Simulation summary

Within a collision-limit estimate on PBE0-D3(BJ), the gas-phase reaction Mo(OMe)6 → Mo(OMe)5 + OMe (remark: not checked against measurements) is found to have an upper limit of log10 k∞ (k∞ in s⁻¹) at 200 °C of -2.3, an upper limit of log10 k∞ (k∞ in s⁻¹) at 300 °C of 1.6 and an upper limit of log10 k∞ (k∞ in s⁻¹) at 400 °C of 4.3.